DFT results

crystal; system; functional; remark; reaction energy (from the separated reactants to the adsorbed products) [eV]
non-crystalline HfO2 with 6.7 surface OH groups per square nanometer; "reaction Hf(NMe2)4 → HfC8H24N4(H)* (in which the surface's O-H bond parts, with what it took from the surface in brackets; Hf(NMe2)4 = tetrakis(dimethylamido)hafnium) at a full inhibitor layer of FC6H4NH2 (bound by FC6H4NH2 + OH* → C6H5NF* + H2O; 3.3 per nm²), less one molecule per cell,, slab cell with a surface area of 1.19 nm²"; rev-vdW-DF2//r2SCAN+rVV10; "not checked against measurements; one patch of a glass that a learned potential made"; -1.25